Q: What does r2SCAN give for a (0 0 1)-oriented surface of AlAgAu$_2$ (P4/mmm) (outermost layer a half layer of Ag, subsurface Au)?
A: The mean tensile surface stress (τ$_{11}$ + τ$_{22}$)/2 is 0.5 N/m.

Q: What does r2SCAN give for the (11-20) surface of La11Mn3C18 (R-3) (ending in half a plane of La over 3 C)?
A: The mean tensile surface stress (τ$_{11}$ + τ$_{22}$)/2 is 0.7 N/m.